Calculated properties

rutile stannic oxide in P42/mnm, tetragonal, substitutional cobalt on the tin site (CoSn), charge -1, spin 2, about D2h symmetry, nucleus: Co with 6 O at 2.01 to 2.04 Å, part of the defect and with the most spin by PBEsol on HSE06 geometries (remark: transition-metal guests' couplings missed their lab check; the orbital term is left out, and may be large) => isotropic hyperfine coupling constant of ⁵⁹Co -132 MHz, ⁵⁹Co dipolar hyperfine term A_dip (A∥ = A_iso + 2A_dip) 40.3 MHz
periclase (magnesia), substitutional cobalt on the magnesium site (CoMg), charge +2, spin 1/2, about D3d symmetry, nucleus: Co with 6 O at 1.92 Å, part of the defect and with the most spin by HSE06 (remark: transition-metal guests' couplings missed their lab check; the orbital term is left out, and may be large) => isotropic hyperfine coupling constant of ⁵⁹Co -99.7 MHz, ⁵⁹Co dipolar hyperfine term A_dip (A∥ = A_iso + 2A_dip) 138 MHz
zincblende gallium(III) arsenide, substitutional cobalt on the gallium site (CoGa), charge -1, spin 3/2, about Td symmetry, nucleus: Co with 4 As at 2.42 Å, part of the defect and with the most spin by HSE06 (remark: transition-metal guests' couplings missed their lab check; the orbital term is left out, and may be large) => isotropic hyperfine coupling constant of ⁵⁹Co -79.1 MHz, ⁵⁹Co dipolar hyperfine term A_dip (A∥ = A_iso + 2A_dip) 0.00 MHz
hexagonal lanthana, substitutional cobalt on the lanthanum site (CoLa), charge +3, spin 5/2, about Cs symmetry, nucleus: Co with 4 O at 1.79 to 1.83 Å, part of the defect and with the most spin by r2SCAN on HSE06 geometries (remark: transition-metal guests' couplings missed their lab check; a lower, rearranged state exists; the orbital term is left out, and may be large; in a test radical the isotropic part was over 25% off the all-electron value) => isotropic hyperfine coupling constant of ⁵⁹Co -118 MHz, ⁵⁹Co dipolar hyperfine term A_dip (A∥ = A_iso + 2A_dip) -1.78 MHz